DFT results

According to r2SCAN + Landauer transport, the [1$\bar{1}$0] asymmetric tilt boundary Σ9(11 11 $\bar{1}$)/($\bar{1}$$\bar{1}$1) of fcc Ir (remark: this method missed its lab check; may not be converged) has a Sharvin-corrected specific resistance of 0.594 fΩ m², a R̄ (incident from (11 11 $\bar{1}$) grain) of 55.0 %, a R̄ (incident from ($\bar{1}$$\bar{1}$1) grain) of 52.2 % and a Landauer–Büttiker conductance per unit area of 0.9026 ×10¹⁵ S/m².
At the LAK + Landauer transport level, the CsCl-type RhAl(110) / about 10 Å of melt-quenched TiN / CsCl-type RhAl(110) junction (ground state among 3 small samples only, first-named layer at the bottom, close-packed rows parallel across the stack) (remark: the same calculation in r2SCAN missed its lab check on sharp joins of pure metals; a learned potential made the glass) shows a Sharvin-corrected specific resistance of 11.3 fΩ m², a ⟨R⟩, average electron reflection probability of 82.1 % and a Landauer–Büttiker conductance per unit area of 0.07265 ×10¹⁵ S/m².
According to PBEsol + Landauer transport, the hcp Ru(0001) / C40 VSi2(0001) junction (bottom-to-top order, commensurate at 3:1 surface unit cells, ≤1.7% strain, close-packed directions aligned) (remark: the same calculation in r2SCAN missed its lab check on sharp joins of pure metals; an idealized interface) has a Sharvin-corrected specific resistance of 2.59 fΩ m², a R̄ (incident from bottom Ru) of 85.9 %, a R̄ (incident from the upper VSi$_{2}$) of 39.7 % and a Landauer–Büttiker conductance per unit area of 0.2424 ×10¹⁵ S/m².
According to LAK + Landauer transport, the fcc Cu(111) / CrB-type HfAl(001) junction (listed from the bottom up, matched at 19:6 surface cells, strained by up to 1.7%, each crystal's close-packed rows turned from the last one's by 10°) (remark: the same calculation in r2SCAN missed its lab check on sharp joins of pure metals; an idealized interface) has a Sharvin-corrected specific resistance of 2.33 fΩ m², a R̄ (incident from bottom Cu) of 77.2 %, a R̄ (incident from the upper HfAl) of 41.2 % and a Landauer–Büttiker conductance per unit area of 0.2539 ×10¹⁵ S/m².
According to LAK + Landauer transport, the N-terminated rock-salt TiN(111) / bcc Mo(110) junction (bottom-to-top order, commensurate at 9:10 surface unit cells, ≤0.7% strain, close-packed directions aligned) (remark: the same calculation in r2SCAN missed its lab check on sharp joins of pure metals; an idealized interface) has a Sharvin-corrected specific resistance of 1.38 fΩ m², a mode-averaged reflection probability of electrons injected from the bottom TiN electrode of 65.8 %, a mean probability of electron backscattering into the upper Mo for incidence from that side of 59.1 % and a Landauer–Büttiker conductance per unit area of 0.4518 ×10¹⁵ S/m².
According to LAK + Landauer transport, the bcc Mo(110) / L12 Al3Li(111) junction (bottom-to-top order, commensurate at 12:3 surface unit cells, ≤2.5% strain, close-packed directions aligned) (remark: the same calculation in r2SCAN missed its lab check on sharp joins of pure metals; an idealized interface) has a Sharvin-corrected specific resistance of 1.49 fΩ m², a R̄ (incident from bottom Mo) of 64.2 %, a R̄ (incident from the upper Al$_{3}$Li) of 55.0 % and a Landauer–Büttiker conductance per unit area of 0.3998 ×10¹⁵ S/m².
At the r2SCAN + Landauer transport level, the CsCl-type NiAl(110) / 6.9 F atoms per nm² / CsCl-type NiAl(110) junction (listed from the bottom up, close-packed rows parallel) (remark: this method missed its lab check on sharp joins of pure metals; an idealized interface; a lower structure may exist) shows a Sharvin-corrected specific resistance of 1.08 fΩ m², a ⟨R⟩, average electron reflection probability of 52.5 % and a Landauer–Büttiker conductance per unit area of 0.4874 ×10¹⁵ S/m².
At the PBEsol + Landauer transport level, the hcp Ru(0001) / 7 atomic planes of Ta-terminated WC-type TaN(0001) / hcp Ru(0001) junction (films in order from the bottom, supercell of 16/13/16 surface cells, strained ≤ 1.4% to match, close-packed rows of each film at 14° then 14° to those of the film below) (remark: the same calculation in r2SCAN missed its lab check on sharp joins of pure metals; an idealized interface) shows a Sharvin-corrected specific resistance of 35.2 fΩ m², a ⟨R⟩, average electron reflection probability of 98.3 % and a Landauer–Büttiker conductance per unit area of 0.02793 ×10¹⁵ S/m².
At the r2SCAN + Landauer transport level, the bcc Mo(110) / bcc W(110) junction (listed from the bottom up, strained by up to 0.3%, each crystal's close-packed rows turned from the last one's by 32°) (remark: this method missed its lab check; an idealized interface) shows a Sharvin-corrected specific resistance of 1.45 fΩ m², a R̄ (incident from bottom Mo) of 65.3 %, a mean probability of electron backscattering into the upper W for incidence from that side of 50.8 % and a Landauer–Büttiker conductance per unit area of 0.4005 ×10¹⁵ S/m².
According to r2SCAN + Landauer transport, the bcc Mo(110) / Sc-terminated CrB-type ScSi(010) junction (bottom-to-top order, commensurate at 12:6 surface unit cells, ≤1.7% strain, close-packed directions aligned) (remark: this method missed its lab check on sharp joins of pure metals; an idealized interface) has a Sharvin-corrected specific resistance of 3.04 fΩ m², a R̄ (incident from bottom Mo) of 82.3 %, a R̄ (incident from the upper ScSi) of 39.5 % and a Landauer–Büttiker conductance per unit area of 0.2001 ×10¹⁵ S/m².
According to LAK + Landauer transport, the Σ43 (335)[1-10] symmetric tilt grain boundary in bcc Mo (remark: the same calculation in r2SCAN missed its lab check) has a Sharvin-corrected specific resistance of 0.744 fΩ m², a ⟨R⟩, average electron reflection probability of 46.2 % and a Landauer–Büttiker conductance per unit area of 0.6210 ×10¹⁵ S/m².
At the LDA + Landauer transport level, the bcc Mo(110)/melt-quenched MoO$_{2}$/bcc Mo(110) junction with a MoO$_{2}$ thickness of about 7 Å (ground state among 3 small samples only, first-named layer at the bottom, close-packed rows parallel across the stack) (remark: the same calculation in r2SCAN missed its lab check on sharp joins of pure metals; a learned potential made the glass; the film has reacted with the leads; its magnetic state is unsure) shows a Sharvin-corrected specific resistance of 5.48 fΩ m², a ⟨R⟩, average electron reflection probability of 86.9 % and a Landauer–Büttiker conductance per unit area of 0.1585 ×10¹⁵ S/m².